Compound  Space group  Case  Method  Remark  Result
Cu2Al3  P-3m1, trigonal  -  PBEsol  -  density of states within about 0.2 eV of the Fermi level 0.281 states/eV per atom
Cu  -  -  RPBE  -  density of states within about 0.2 eV of the Fermi level 0.304 states/eV per atom; mean Fermi velocity 10.89 10⁵ m/s
VMoC2  R-3m, rhombohedral  -  vdW-DF-cx  -  density of states within about 0.2 eV of the Fermi level 0.544 states/eV per atom; mean Fermi velocity 5.268 10⁵ m/s
Ni3Cd2Sn2  C2/m  (110) surface, 8.0 Å film  PBEsol  -  density of states within about 0.2 eV of the Fermi level 0.666 states/eV per atom
SnP (11-20)  P-3m1, trigonal  8.3 Å film  LDA  -  density of states within about 0.2 eV of the Fermi level 0.183 states/eV per atom
Ta2NbTe6 (010)  C2/m, monoclinic  5.4 Å film  PBEsol  -  density of states within about 0.2 eV of the Fermi level 0.658 states/eV per atom
Ca3GaAl2Sb (100)  Imm2, orthorhombic  4.3 Å film  LDA  -  density of states within about 0.2 eV of the Fermi level 0.725 states/eV per atom
D019 WCo3 (0001)  -  8.2 Å film  PW91  -  density of states within about 0.2 eV of the Fermi level 0.944 states/eV per atom; spin polarisation near the Fermi level -48.13 %; largest spin moment on one atom 0.679 μB
gamma′-TiCo3 (111)  -  8.2 Å film  PBEsol  -  density of states within about 0.2 eV of the Fermi level 1.093 states/eV per atom; spin polarisation near the Fermi level -47.56 %; largest spin moment on one atom 1.242 μB
Co2Al (11-20)  P-3m1, trigonal  7.9 Å film  r2SCAN  -  density of states within about 0.2 eV of the Fermi level 0.496 states/eV per atom; spin polarisation near the Fermi level -23.33 %; largest spin moment on one atom 2.129 μB
Ag2CuAl2 (001)  C2/m, monoclinic  13.9 Å film  PBE  doubtful  density of states within about 0.2 eV of the Fermi level 0.301 states/eV per atom
delta′-NbN (10-10)  -  5.2 Å film  r2SCAN+rVV10  -  density of states within about 0.2 eV of the Fermi level 0.688 states/eV per atom
TiAl2  -  (010)-oriented film, about 12 Å thick, with Ir for the outermost Al  PBE  -  density of states within about 0.2 eV of the Fermi level 0.776 states/eV per atom
MnNiAs (110)  F-43m, cubic  10.0 Å film  r2SCAN  -  density of states within about 0.2 eV of the Fermi level 0.402 states/eV per atom; largest spin moment on one atom 4.094 μB
B2 MgY (110)  Pm-3m, cubic  13.4 Å film  PBEsol  -  density of states within about 0.2 eV of the Fermi level 1.279 states/eV per atom
NiO  Fm-3m  (001) surface, 10.2 Å film  PBE  doubtful  density of states within about 0.2 eV of the Fermi level 1.019 states/eV per atom
CoPt2Ni  Pmmm, orthorhombic  -  PBE  -  density of states within about 0.2 eV of the Fermi level 1.158 states/eV per atom; mean Fermi velocity 3.186 10⁵ m/s; spin polarisation near the Fermi level -50.25 %; largest spin moment on one atom 1.894 μB
rhombohedral Ni3S2 (0001)  -  4.8 Å film  r2SCAN  -  density of states within about 0.2 eV of the Fermi level 1.167 states/eV per atom
AuCu3-type ScIn3  Pm-3m  (111) surface, 7.7 Å film  WC  doubtful  density of states within about 0.2 eV of the Fermi level 0.659 states/eV per atom
TiSnSe4  P2/m  sheet, 1 layer  rVV10  -  density of states within about 0.2 eV of the Fermi level 0.256 states/eV per atom
MoFe2B4 (001)  Immm, orthorhombic  18.8 Å film  WC  -  density of states within about 0.2 eV of the Fermi level 0.486 states/eV per atom; spin polarisation near the Fermi level -55.28 %; largest spin moment on one atom 1.843 μB
TiPdSi2  Pmn2_1, orthorhombic  -  PW91  -  density of states within about 0.2 eV of the Fermi level 0.441 states/eV per atom
InSb  P4/nmm, tetragonal  2D sheet, 4 layers  WC  doubtful: the k-mesh, or the interpolation on it, may be too coarse  density of states within about 0.2 eV of the Fermi level 0.217 states/eV per atom
NiAl3  R-3m  (11-20) surface, 4.2 Å film  vdW-DF-cx  -  density of states within about 0.2 eV of the Fermi level 0.635 states/eV per atom
lacunar spinel Mo4GaS8 (001)  F-43m, cubic  14.5 Å film  PBEsol  -  density of states within about 0.2 eV of the Fermi level 0.521 states/eV per atom; spin polarisation near the Fermi level -5.59 %; largest spin moment on one atom 0.055 μB
TaB  -  (110) film, about 11 Å thick, with Hf for the outermost Ta  PBEsol  -  density of states within about 0.2 eV of the Fermi level 0.450 states/eV per atom
anti-rutile Ti2N (001)  -  4.5 Å film  rVV10  -  density of states within about 0.2 eV of the Fermi level 1.026 states/eV per atom
potarite (PdHg)  P4/mmm, tetragonal  (110) surface plane, 8.5 Å film  LDA  -  density of states within about 0.2 eV of the Fermi level 0.360 states/eV per atom
Co3Ge2  P-6m2  -  PBE  -  density of states within about 0.2 eV of the Fermi level 0.853 states/eV per atom; spin polarisation near the Fermi level -26.33 %; largest spin moment on one atom 0.812 μB
delafossite PtCoO2  -  -  PBEsol  -  density of states within about 0.2 eV of the Fermi level 0.163 states/eV per atom
alpha-Ti  P63/mmc  (10-10) surface, 7.6 Å film  PBE  -  density of states within about 0.2 eV of the Fermi level 1.772 states/eV per atom
TiAl  P4/nmm  (100) surface, 8.4 Å film  r2SCAN+rVV10  -  density of states within about 0.2 eV of the Fermi level 0.918 states/eV per atom